First-principles data

cubic Sc4GeSe3 (Pm-3m, #221) | DFT (r2SCAN) | K0 88 GPa
rhombohedral PrCo12B6 (praseodymium cobalt boride) (R-3m, #166) | DFT (r2SCAN) | K0 212 GPa
B8 AlP | DFT (r2SCAN) | K0 114 GPa [measured: AlP (F-43m): bulk modulus 95 GPa]
tetragonal Ti2N (titanium nitride) (P4/nmm, #129) | DFT (r2SCAN) | K0 202 GPa
tetragonal AcOCl (P4/nmm, #129) | DFT (r2SCAN) | K0 71 GPa
monoclinic Hg3ZrSe2Cl6 (P21/c, #14) | r2SCAN+rVV10 | K0 24 GPa
cubic Hf-Mn compound Hf2Mn (Fd-3m, #227) | DFT (r2SCAN) | K0 99 GPa
orthorhombic La4Au2O9 (lanthanum gold oxide) (Pbcn, #60) | DFT (r2SCAN) | K0 114 GPa